compound, symmetry, system, method, remark, result
a free-standing (-111) film of 6 cation layers cut from monoclinic (P21/c) HfO2, -, "with 2 H2O taken up on each face, doped with 2 N for O and 1 O vacancy per 44 Å² cell, dopants in the outermost cation layer", one-shot HSE06 on r²SCAN+rVV10 orbitals and geometries, not checked against measurements; sensitive to the arrangement of H; the k-mesh can miss a band edge, ionisation energy (face near the dopants) 6.38 eV; ionisation energy (far face) 7.17 eV; electron affinity (face near the dopants) 0.78 eV; electron affinity (far face) 1.56 eV; calculated band gap (counting any surface states) 5.61 eV
"interstitial Al atom in amorphous hydrogenated silicon carbonitride, a-SiCN:H, containing 21 at.% H", -, "charge state 0, averaged over cells", r2SCAN meta-GGA, the glass is a bond-switching model, Bader charge of Al (at the transition state of migration) 1.42 e; strain energy of the glass (at the transition state of migration) 3.34 eV
"gallium zinc oxide (amorphous, 1 Ga per 2 Zn)", -, "Zn atom (with a share of the trapped electrons; neighbours O at 1.98, 2.12 and 2.34 Å; nearest metal Zn at 2.40 Å; 3.78 Å from the defect) at interstitial H (charge -1; as a hydroxyl; nearest metals Ga at 2.4 Å, Ga at 2.5 Å, Zn at 2.8 Å, Ga at 2.8 Å and Zn at 3.3 Å)", r²SCAN ΔSCF, "not checked against measurements; a learned potential made the glass; it may ionize in a larger cell; metals trap two of the electrons, and in HSE06 such forms are almost never as stable as charge +1; includes a lasting rearrangement of the glass; without the cell's charged background, about 0.2 eV higher per unit of positive charge", core-level Zn 2p binding-energy shift (relative to its element's mean in the defect-free film) -0.32 eV
GaN(0001) surface with 3/4 of the topmost Ga atoms terminated by NH2 and the remaining 1/4 by NH3, -, "C atom (in CHO2, which has no bond to the surface; bonded to H and 2 O) of reacted HCOOH (split into CHO2 (with no bond to the surface) and H (on N)), adsorbate coverage of 0.95 per nm²", r²SCAN on r²SCAN+rVV10 geometries, the slab has an unscreened polarization field; other products may be lower, Bader charge of C (ground state) 1.67 e
wurtzite AlN, P63mc, "Au on Al's site, charge +1, spin 3/2, about C3v symmetry", HSE06 hybrid DFT, -, net spin on all the Al atoms 0.08 electrons; net spin on all the Au atoms 0.80 electrons; net spin on all the N atoms 2.12 electrons
GeSe2 (amorphous), -, "reaction Ge-Se + NH3 → Ge-NH2 + H-Se of one molecule with one Ge-Se bond, lowest identified by screening such bonds", r²SCAN+rVV10, this method missed its lab check on reaction energies; a learned potential made the glass, "reaction energy (from the free gas and the empty glass, negative if favourable) 0.00 eV"
4H-SiC, P63mc, "Be on Si's site, 4H polytype, charge 0, spin 1, on the hexagonal site of Si, about Cs symmetry, nucleus: C with 3 Si at 1.87 Å and 1 Be at 2.07 Å, with the most spin, mean of 2 alike", HSE06 hybrid DFT, -, principal ¹³C hyperfine value (smallest in size) 6.05 MHz; principal ¹³C hyperfine value (middle in size) 8.92 MHz; principal ¹³C hyperfine value (largest in size) 67.3 MHz; core-polarization part of the isotropic ¹³C hyperfine coupling -24.2 MHz
•Ge≡Ge3 defect near the HfO2/Ge(001) interface, -, "0.7 Å into the Ge from interface 2, the lower (001) face of Ge against HfO2, total charge 0, reaction: Ge• + HF → Ge-F + H", HSE06 hybrid DFT, one path at one site in one model; an end point may not be fully relaxed; not checked against measurements, reaction energy from separated reactants to separated products 1.11 eV
"Ru(0001)-p(2×2)-O (θ = 1/4, hcp sites)", -, "surface Ru atom (bonded to 9 Ru, and to F of the adsorbate; 1.2 Å below the adsorbate-free surface's top heavy atom; one of 2 alike) beside intact adsorbed TiF4, adsorbate coverage of 0.99 per nm²", r²SCAN ΔSCF on r²SCAN+rVV10 geometries, "its lab check passed, but had no case like this; a bond of the surface opens", "core-level Ru 3d5/2 binding energy (from the Fermi level, calibrated to one measured line) 279.77 eV; core-level Ru 3d5/2 binding-energy shift (relative to the substrate's own line) -0.22 eV; initial-state part of the Ru 3d5/2 shift (relative to the substrate's own line) -0.16 eV; final-state (screening) part of the Ru 3d5/2 shift (relative to the substrate's own line) -0.06 eV"
NH2NH adsorbed on Mo(110) with a precoverage of 4.5 N(CH3)2 nm⁻², -, in-plane cell area 1.12 nm², RPBE//rev-vdW-DF2, "the same calculation in rev-vdW-DF2 missed its lab check on clean surfaces; the layer rearranges into a higher form than its reference, and a lower one may exist", formation energy (against NH3(g) and H2(g)) 1.53 eV; change in adsorption energy from the clean surface (positive if weaker) 0.97 eV
a-In–Ga–Zn–O with cation ratio In:Ga:Zn = 1:3:6, -, "O atom (bonded to 2 In and 2 Zn; 2.93 Å from the defect) at an O vacancy (charge +2; the missing O was bonded to 3 In and 1 Zn; nearest metals Zn at 2.4 Å, In at 2.4 Å, In at 2.5 Å, In at 2.7 Å and In at 2.9 Å)", r2SCAN meta-GGA, "not checked against measurements; a learned potential made the glass; includes a lasting rearrangement of the glass; without the cell's charged background, about 0.2 eV higher per unit of positive charge; with the core hole its sign may differ", initial-state O 1s binding-energy shift (relative to its element's mean in the defect-free film) 0.66 eV; initial-state O 1s binding-energy shift (relative to the same atom without the defect) 0.23 eV
CuCl (110), -, "ligand transfer Cl* + BBr3 → Br* + BClBr2, which hands Br to a top Cu atom (originally bonded to 3 Cl), surface area of 1.60 nm² per cell", RPBE//r²SCAN+rVV10, "not checked against measurements; the whole slab distorted, so it may not be the real surface", "adsorption energy before reaction (negative if bound) 0.41 eV; reaction energy (from the separated reactants to the adsorbed products, before desorption) 0.84 eV; reaction energy (from the separated reactants to the separated products, in the surface's lowest form found) -0.32 eV"
a bilayer of SnSSe (Se-Sn-S from the bottom) on SnSe2 midway between AbC AbC and AbC BcA stacking, -, "sites lettered from the bottom, anions in capitals, strained to a common lattice", optB86b-vdW, not checked against measurements, electrostatic potential step (vacuum above minus below) -330.8 mV
bare Au(111), -, "ordered monolayer of the phosphonic acid C11H23O3P (R-PO(OH)2 → RPO3H* + ½ H2, R = undec-10-enyl), 3.92 molecules per nm², 2 per cell", optB88-vdW on rev-vdW-DF2 geometries, not checked against measurements; noisy by about 0.05 eV; without the herringbone reconstruction, work function of the uncoated surface 5.51 eV
Si–Si bond rupture in aqueous medium with OH⁻ as the etching species (silicon represented by the cluster Si(OH)3–SiH2F), -, "3 added explicit waters, c(etchant) = 1 mol/L, along the associative path", PBE0-D3(BJ)/SMD//B3LYP-D4, this method missed its lab check, Gibbs energy of the product complex relative to the separated reactants (25 °C) -118.1 kJ/mol
diamond cubic Si, Fd-3m, "Ge on Si's site next to Te on Si's site, charge +1, spin 1/2, about C3v symmetry, nucleus: Si with 4 Si at 2.35 to 2.36 Å, 8.17 Å from the atom with the most spin, mean of 6 alike", r²SCAN on HSE06 geometries, probably depends on the cell's size; sensitive to the k-mesh, net spin on the atom (in its Voronoi cell) 0.005 electrons